DFT results

OFR2 run on ordered Zr0.5Ti0.5Cu2In (space group P4/mmm) finished: atomic volume = 15 Å3/atom